Calculations on the silyl-transfer reaction TaBr5 + SiH2Cl2 → Ta(SiHCl2)Br4 + HBr in the gas phase with ωB97X-D3(BJ) yield a distance between the Ta and Br atoms of the reacting bond in the first reactant of 2.46 Å, a Mayer bond order in reactant 1 of the Ta–Br bond involved in the reaction of 1.15, a Ta Hirshfeld charge (first reactant) of 0.48 e, a H–Si bond length (reacting bond, second reactant) of 1.47 Å and a Mayer's bond order for the reacting hydrogen-silicon bond in the second-listed reactant of 0.94.

Calculations on an intermediate of the gas-phase ligand exchange TaBr5 + BH3 → TaHBr4 + BH2Br (singlet, with both the old and the new bonds) with ωB97X-D3(BJ) yield a tantalum–bromine distance for the bond that the reaction cleaves of 2.60 Å, a Mayer bond order (MBO) of the Ta–Br bond cleaved during the reaction of 0.66, a boron–hydrogen distance for the bond that the reaction cleaves of 1.28 Å, a Mayer bond order (MBO) of the B–H bond cleaved during the reaction of 0.55, a distance between the Ta and H atoms that become bonded in the reaction of 1.96 Å and a Mayer bond order (MBO) of the Ta–H bond created during the reaction of 0.35.